{"formula": "C₆Mo₃Si₂Ti", "sg": "No. 156", "xc": "r2SCAN+rVV10", "mean density of states in a window of roughly ±0.4 eV centred on EF [states/eV per atom]": 0.416}
{"formula": "TaNb2Ge6", "sg": "C222", "xc": "r²SCAN", "V/N [A^3/atom]": 16.1}
{"formula": "In2Ga2SbAs3", "sg": "C2", "xc": "HSE06", "V/N [A^3/atom]": 27.0}
{"formula": "AsBa₂O₆Sb", "sg": "No. 225", "xc": "r²SCAN", "remark": "doubtful", "hole effective mass (harmonic mean over directions) [mₑ]": 0.579}
{"formula": "LaO₄Sc", "sg": "No. 8", "xc": "MACE-MPA-0+D3(BJ) (machine-learned potential)", "highest zone-center phonon frequency of the computed cell [cm⁻¹]": 819.7}
{"formula": "As₂Br₂O₆Ti", "sg": "No. 147", "xc": "SCAN+rVV10", "enthalpy of formation [eV atom⁻¹]": -1.65}
{"formula": "Al₅Ta", "sg": "No. 38", "xc": "HSE06", "enthalpy of formation [eV atom⁻¹]": -0.12}
{"formula": "KNaTeBr6", "sg": "P312", "xc": "MGGAC", "remark": "doubtful", "me* [mₑ]": 1.77}
{"formula": "CSi₇", "sg": "No. 38", "case": "+2.25% shear strain between [100] and [001]", "xc": "HSE06", "lowest ω_opt(Γ) (< 0 if imaginary) [cm⁻¹]": 97.79}
{"formula": "Mg₃S₃Se₂Zn₂", "sg": "No. 8", "xc": "PBE0", "calculated band gap [eV]": 4.04}
{"formula": "alpha′-Ag₃In", "xc": "PBEsol", "remark": "without LO-TO splitting", "maximum zone-center phonon frequency (no LO-TO splitting) [cm⁻¹]": 158}
{"formula": "ReS₃SeTa", "sg": "No. 156", "xc": "r2SCAN+D3(BJ)", "lowest ω_opt(Γ) (< 0 if imaginary) [cm⁻¹]": 23.36}
{"formula": "As₂BiH₃Sr₃Zn₃", "sg": "No. 146", "xc": "r2SCAN+SOC", "enthalpy of formation [eV atom⁻¹]": -0.76}
{"formula": "AlCuIrPd", "sg": "No. 216", "case": "-0.5% uniaxial strain along [110]", "xc": "r²SCAN", "remark": "without LO-TO splitting", "maximum zone-center phonon frequency (no LO-TO splitting) [cm⁻¹]": 300}
{"formula": "AlGa₂In₂P₅", "sg": "No. 44", "xc": "PET-OMat-S (machine-learned potential)", "speed of sound (longitudinal, polycrystalline) [km s⁻¹]": 5.539, "polycrystalline transverse sound velocity [km s⁻¹]": 3.150, "Debye temperature ΘD from the average sound velocity [K]": 367.0}
{"formula": "BeTe₂Zn", "sg": "No. 115", "case": "+0.75% uniaxial strain along [001]", "xc": "WC", "V/N [A^3/atom]": 24.9}
{"formula": "In3Al2As4Sb", "sg": "R3m", "case": "on the lattice of Ga3Al2As4Sb", "xc": "PET-OMat-S (machine-learned potential)", "remark": "without LO-TO splitting", "maximum zone-center phonon frequency (no LO-TO splitting) [cm⁻¹]": 392}
{"formula": "Ga3Al3N4As2", "sg": "P3m1", "xc": "PBEsol", "remark": "without LO-TO splitting", "maximum zone-center phonon frequency (no LO-TO splitting) [cm⁻¹]": 703}
{"formula": "LiSc2TaO6", "sg": "R3", "xc": "r²SCAN", "calculated band gap [eV]": 4.73}
{"formula": "Cd₂O₃Sr", "sg": "No. 65", "xc": "r²SCAN", "V/N [A^3/atom]": 16.1}
{"formula": "CaS₃Sn₂", "sg": "No. 139", "xc": "r²SCAN", "hole effective mass (harmonic mean over directions) [mₑ]": 0.088, "median photon energy of the optical transitions [eV]": 2.374}
{"formula": "Pt6AgSb", "sg": "Fm-3m", "xc": "r2SCAN+D3(BJ)", "enthalpy of formation [eV atom⁻¹]": -0.14}
{"formula": "Ba2Bi2O2Te2S", "sg": "C2/m", "xc": "PBEsol", "calculated band gap [eV]": 1.20}
{"formula": "CaLaSbTe", "sg": "R3m", "xc": "LDA", "remark": "doubtful: the gap is so narrow that the bands may be inverted", "me* [mₑ]": 0.25}
{"formula": "Ca₂GaInN₂", "sg": "No. 99", "case": "at 3 GPa", "xc": "HISS", "calculated band gap [eV]": 0.00}
{"formula": "Sn4SSe2Te", "sg": "C2/m", "case": "on the lattice of Pb4SSe2Te", "xc": "PBEsol", "remark": "without LO-TO splitting", "maximum zone-center phonon frequency (no LO-TO splitting) [cm⁻¹]": 148}
{"formula": "H₄LuY", "sg": "No. 129", "case": "2 + 2 superlattice", "xc": "r²SCAN", "ab-plane electron-phonon resistivity at room temperature [μΩ cm]": 15.34, "phonon contribution to the c-axis resistivity at room temperature [μΩ cm]": 15.51, "electron-phonon coupling strength λ": 0.319, "electron mean free path at room temperature [nm]": 9.649}
{"formula": "AgHgMg₂Zn₂", "sg": "No. 12", "xc": "HSE06", "remark": "without LO-TO splitting", "maximum zone-center phonon frequency (no LO-TO splitting) [cm⁻¹]": 245}
{"formula": "AuNaPbTe₂", "sg": "No. 13", "xc": "N12", "remark": "doubtful: it includes the strain energy of another functional's geometry", "enthalpy of formation [eV atom⁻¹]": -0.38}
{"formula": "Fr₄Na₄SeTe₃", "sg": "No. 107", "case": "+1% uniaxial strain along [110]", "xc": "PET-MAD-S 1.6 (machine-learned potential)", "total energy per atom referenced to zero strain [meV per atom]": 0.189, "applied uniaxial stress (σ > 0 for tension) [GPa]": 0.167}
{"formula": "AgAuLaMg", "sg": "No. 160", "xc": "HSE06", "remark": "without LO-TO splitting", "maximum zone-center phonon frequency (no LO-TO splitting) [cm⁻¹]": 233}
{"formula": "PdSiZr", "sg": "No. 189", "xc": "HSE06", "remark": "doubtful: it includes the strain energy of another functional's geometry", "enthalpy of formation [eV atom⁻¹]": -1.10}